Compound & Space group & System & Theory & Remark & Result \\
\hline
elemental ruthenium (Ru) & P6₃/mmc & As replacing Ru at the peak of the γ-surface path for a 1/3[1-100] displacement on (0001) & RPBE on r2SCAN geometries & not checked against measurements; the reference site may not be converged & ΔE_seg (site adjacent to the fault plane, nearest position, negative = segregation favored) -0.667 eV \\
carborundum (SiC) & F-43m & substitutional Bi solute on the Si site at a coherent (111) twin boundary, rotation twin, q = +1 & PBEsol on r2SCAN geometries & not checked against measurements & dopant segregation energy at the site closest to the fault plane, taken from the side of the polar fault with the lower dopant energy, negative values meaning segregation is favored 0.065 eV; minimum segregation energy over sites near the planar fault, for the side of the polar fault on which the defect has the lower energy, negative if bound to the fault 0.003 eV \\